Calculated properties

Crystal; Space group; Case; Method; Result; measured
MgCa2Se3; No. 71; -; r2SCAN+D3(BJ)-ATM; computed bandgap 2.72 eV; -
SnS2 (tin disulfide); No. 227; under uniaxial strain of -1.2% in the [001] direction; RS-DDH; computed bandgap 2.26 eV; unstrained SnS2 (2H): band gap = 2.18 eV
Ca2CoNiIn4; Amm2; on the lattice of Ca2NiAuIn4; optB88-vdW; "electronic density of states near the Fermi level (within about 0.2 eV) 0.719 states/eV per atom; spin polarization around the Fermi energy -20.56 %; maximum spin magnetic moment on a single atom 0.518 μ_B"; -
ScY3O6; No. 148; under uniaxial strain of -1% in the [11-20] direction; r2SCAN; "E(ε) − E(0) 0.850 meV atom⁻¹; uniaxial stress σ (positive in tension) -1.930 GPa"; -
Hf2ZrS5Se; Cm; -; HSE06+D3(BJ); harmonic average of the effective mass of holes over crystal directions 0.584 m_0; -
MgLa2Y; P4mm; +1.6% biaxial strain in the (001) plane; HSE06; min. optical phonon freq. at Γ (imag. as negative) 64.17 cm⁻¹; -
ScInSb2Se6; R3m; -; r2SCAN+rVV10; min. optical phonon freq. at Γ (imag. as negative) 14.42 cm⁻¹; -
NiLa2Si3; No. 25; -; r2SCAN; atomic volume 21.0 Å3/atom; -